Calculated properties

TlCuO [No. 142]; r2SCAN+U; bulk modulus B0 35 GPa
CsLi2Tl2ScF8 [P-3m1]; DFT-r2SCAN; atomic volume 16.6 Å³/atom
V2MoSi(001) [No. 131]; DFT-r2SCAN; vacuum work function 3.88 eV
ZnGa2GeP4 [I-42m]; DFT-HSE06; atomic volume 20.2 Å³/atom
HfTa7SbTeO25 [No. 38]; DFT-HSE06; E_f -2.56 eV/atom
vanadium(IV) sulfide (VS2) [No. 122]; time-dependent r2SCAN; position of the main maximum of −Im(1/ε) in TD-DFT 20.6 eV
Ge4SiTe5(10-14) [No. 160]; r2SCAN+rVV10; surface energy γ 0.49 J m⁻²
Ti2GeO6 [No. 141], gap: G0W0; the Bethe-Salpeter equation (on r2SCAN's bands, from G0W0's gap); calculated lowest dipole-allowed excitonic transition energy (using the G_0W_0 gap) 4.06 eV
Sr4Ag2HgCd3V6O24 [C2/c]; DFT-r2SCAN; net magnetization 0.00 μ_B/atom
LiMg2Ag [Fm-3m]; phonons alone in r2SCAN, at 300 K; r2SCAN electron mean free path at 300 K 21.3 nm
WMoO6 [No. 7]; DFT-r2SCAN; atomic volume 13.2 Å³/atom
C2H4B7N7 [No. 6]; r2SCAN+rVV10; atomic volume 8.5 Å³/atom
Ni5Ge3 [C2/c]; DFT-r2SCAN; E_f -0.27 eV/atom
BaBe3O4 [No. 190]; DFT-r2SCAN; E_f -2.94 eV/atom
AlSnF5 [No. 13]; DFT-r2SCAN; E_f -3.22 eV/atom
CsRbLuGaO4 [I-4]; HSE06, on the structure from r2SCANh; HSE06 electronic dielectric constant 2.96
NbSe2I2 [No. 12]; DFT-HSE06; calculated lowest direct bandgap 1.89 eV
Pt2ThSe4 [Cc]; r2SCAN+rVV10; net magnetization 0.00 μ_B/atom
TiGeO4 [Cmmm]; DFT-HSE06; calculated lowest direct bandgap 2.97 eV; calculated E_gap with SO coupling 2.97 eV; mass per unit volume 5.20 g/cm^3; decomposition energy (negative if stable) 24 meV atom⁻¹
Co7Ni8Ga [Cmmm], (210) surface; DFT-r2SCAN; surface energy γ 2.21 J m⁻²
LiTiIrSi [No. 216]; DFT-r2SCAN; atomic volume 13.2 Å³/atom
Cs3WO3N [No. 19]; DFT-r2SCAN; E_f -1.80 eV/atom
Zn2Ge5N8(010) [No. 36]; DFT-r2SCAN; surface energy γ 1.25 J m⁻²
LiPtGa(10-10) [No. 164]; DFT-PBEsol; surface energy γ 1.07 J m⁻²